DFT results

1. LaCoSi2O7 [Cmme]: PBE+U E_form -2.90 eV/atom
2. ordered Zr0.25Ti0.75Si [Pm, #6]: PBEsol E_form -0.87 eV/atom
3. ordered Na0.5Li0.5S [P-6m2, #187]: PBE+D4 (remark: doubtful: it includes the strain energy of another functional's geometry) E_form -0.95 eV/atom
4. 4H-zinc sulfide [P63mc, #186]: PBEsol (remark: doubtful: it includes the strain energy of another functional's geometry) E_form -0.81 eV/atom; vs experimental value: ZnS (sphalerite, F-43m): formation enthalpy -205.98 kJ/mol (298.15 K)
5. Mg2PBr [P3m1, #156]: PBE+D3+SOC E_form -1.07 eV/atom
6. zinc aluminate spinel: PBEsol E_form -2.74 eV/atom; vs experimental value: formation enthalpy -2071.1 kJ/mol (cubic, 298 K)
7. Sr3SnTi2O9 [Cmmm]: MACE-MPA-0 (machine-learned potential) E_form -2.97 eV/atom
8. ordered Ta0.5Nb0.5P [Pmm2, #25], Pmm2 site ordering, fraction of unlike pairs = 12%: PBE E_form -1.01 eV/atom
9. BaAl2HfO6 [R32, #155]: PBE E_form -2.85 eV/atom
10. Ho4Gd8Fe2Hg3 [I4/mmm, #139]: PBE+U E_form -0.17 eV/atom
11. PbGeO2 [Cmc21, #36]: PBEsol E_form -1.13 eV/atom
12. ordered LiIn0.5Al0.5Se2 [I-4, #82]: PET-MAD-S 1.6 (machine-learned potential) E_form -1.16 eV/atom